compound; space group; theory; Δn at 589 nm (for hν < direct Eg); refractive index at 589 nm (for photon energies below the direct gap)
β-Ga2O3; C2/m; r2SCAN+rVV10 with independent particles and HSE06's gap, at 589 nm; 0.021; 1.89
sulvanite-type copper tantalum sulfide; -; r2SCAN+rVV10 with independent particles and HSE06's gap, at 589 nm; 0.000; 2.66
Na4TiSe4; Pnma; r2SCAN+rVV10 with independent particles and HSE06's gap, at 589 nm; 0.054; 2.36
NaNbMoO6; R3; r2SCAN with independent particles and HSE06's gap, at 589 nm; 0.202; 2.35
In2ZrOF4; Pnma; r2SCAN+rVV10 with independent particles and HSE06's gap, at 589 nm; 0.417; 2.18
triazine-based graphitic carbon nitride; #187; r2SCAN+rVV10 with independent particles and HSE06's gap, at 589 nm; 0.769; 2.19
AgF5Mg; #11; r2SCAN with independent particles and HSE06's gap, at 589 nm; 0.467; 1.71
hexagonal barium titanate; #194; r2SCAN with independent particles and HSE06's gap, at 589 nm; 0.031; 2.31
Li2Ge3ON4; Cm; r2SCAN+rVV10 with independent particles and HSE06's gap, at 589 nm; 0.035; 2.12
TiO(SeO4); Pnma; r2SCAN with independent particles and HSE06's gap, at 589 nm; 0.201; 1.96
Hg3Ge3Si5O17; P1; r2SCAN with independent particles and HSE06's gap, at 589 nm; 0.589; 2.01
Hg3SnF6; C2/m; r2SCAN with independent particles and HSE06's gap, at 589 nm; 0.981; 2.21